Calculated properties

- YScTa2O8 [Cm]: r2SCAN (remark: doubtful: it includes the strain energy of another functional's geometry) formation energy per atom -3.4 eV atom⁻¹
- HfRuMoN3 [I4mm]: PET-OMat-S (machine-learned potential) formation energy per atom -0.5 eV atom⁻¹
- Li4SrP2 [R-3m]: PBE formation energy per atom -0.9 eV atom⁻¹
- Mg2GeHfO6 [Cc]: r2SCAN formation energy per atom -2.8 eV atom⁻¹
- Ge11C3 [Cm]: LDA (remark: doubtful: it includes the strain energy of another functional's geometry) formation energy per atom 0.4 eV atom⁻¹
- TaMoP2Cl2 [P-6m2]: r²SCAN+rVV10 (remark: doubtful: it includes the strain energy of another functional's geometry) formation energy per atom -0.5 eV atom⁻¹
- Ba4Y2ScInSe10 [Cm]: optB88-vdW (remark: doubtful: it includes the strain energy of another functional's geometry) formation energy per atom -2.0 eV atom⁻¹
- ScGe2SbTe5 [P3m1]: LDA formation energy per atom -0.4 eV atom⁻¹
- WTiIr2Co4 [Amm2]: PBEsol formation energy per atom -0.3 eV atom⁻¹
- PdRuSi [Amm2]: PBE (remark: doubtful: it includes the strain energy of another functional's geometry) formation energy per atom -0.4 eV atom⁻¹
- Hf2Al3C4 [P63/mmc]: MACE-MPA-0 (machine-learned potential) formation energy per atom -0.6 eV atom⁻¹
- wolframite nickel(II) tungstate, FM ordering: BLYP (remark: doubtful: it includes the strain energy of another functional's geometry) formation energy per atom -1.8 eV atom⁻¹ [lab value: NiWO4 (P2/c): formation enthalpy -1128 kJ/mol (298 K)]
- TiVMoN3 [P3m1]: PET-OMat-S (machine-learned potential) formation energy per atom -1.0 eV atom⁻¹
- ordered Sc0.75Ga0.25N [C2/m]: PBE (remark: doubtful: it includes the strain energy of another functional's geometry) formation energy per atom -1.5 eV atom⁻¹
- Sr2RuGeO6 [I4/m]: PBE formation energy per atom -1.9 eV atom⁻¹
- W4Nb3 [C2/m]: MACE-MPA-0 (machine-learned potential) formation energy per atom -0.1 eV atom⁻¹